Calculated properties

DFT (PBEsol) predicts that Ge1 Mn2 Rh3 [P-3m1] has an energy of formation of -0.33 eV/atom.
PET-OMAD-S (machine-learned potential) gives Ag1 Au1 Ba2 Pb12 [I4/mmm] an energy of formation of -0.16 eV/atom.
DFT-LDA gives Cs1 Te2 Ti1 [C2/c] (remark: doubtful: it includes the strain energy of another functional's geometry) an energy of formation of -0.80 eV/atom.
rev-vdW-DF2 gives a freestanding sheet of I1 O2 Ta1 [Cmcm] (layer number N = 1) an energy of formation of -2.36 eV/atom.
DFT (r2SCAN) gives Ag1 Ba2 Sb4 Zn3 [P-4m2] an energy of formation of -0.57 eV/atom.
hybrid DFT (HSE06) predicts that Ag4 Au3 In2 [C2/m] (remark: doubtful: it includes the strain energy of another functional's geometry) has an energy of formation of -0.13 eV/atom.
r²SCAN+D3(BJ) gives Nb2 O11 W2 [R-3m] an energy of formation of -2.52 eV/atom.
hybrid DFT (HSE06) gives C3 Lu1 Sc3 [Cc] an energy of formation of -0.58 eV/atom.
MACE-MPA-0 (machine-learned potential) gives Cu5 Ir1 Ni1 [Cm] an energy of formation of 0.07 eV/atom.
PET-MAD-S 1.6+D3(BJ) (machine-learned potential) gives As1 S3 Sc1 [P2_1/m] an energy of formation of -1.24 eV/atom.
MACE-MPA-0 (machine-learned potential) predicts that Br3 In1 Sn1 [R-3] has an energy of formation of -0.90 eV/atom.
vdW-DF gives InSb3S2Te4 [P1] (remark: doubtful: it includes the strain energy of another functional's geometry) an energy of formation of -0.20 eV/atom.
DFT (PBEsol) predicts that Ir4 Nb3 V1 [I4/mmm] has an energy of formation of -0.50 eV/atom.
hybrid DFT (HSE06) gives SrB2C2 [P4/mbm] (remark: doubtful: it includes the strain energy of another functional's geometry) an energy of formation of -0.32 eV/atom.
DFT (PBEsol) predicts that Cu1 Hf1 Ir1 Sc1 [F-43m] has an energy of formation of -0.62 eV/atom.
OFR2 gives Ag1 La3 O6 [P2/m] (remark: doubtful: it includes the strain energy of another functional's geometry) an energy of formation of -2.79 eV/atom.